{"compound": "InGaZnO₄ with an amorphous structure", "system": "O atom (bonded to 1 In and 2 Zn; to 1 In, 1 Ga and 2 Zn without the defect; 3.49 Å from the defect) at interstitial H (charge +1; as a hydroxyl; nearest metals Ga at 2.4 Å, Zn at 2.6 Å, Ga at 2.6 Å, Ga at 3.1 Å and Zn at 3.1 Å)", "method": "r2SCAN", "remark": "such values missed their lab check; a learned potential made the glass; the sign means little, as η is near 1", "¹⁷O quadrupole coupling C_Q (eQV_zz/h) [MHz]": 2.60, "electric field gradient asymmetry parameter": 0.99}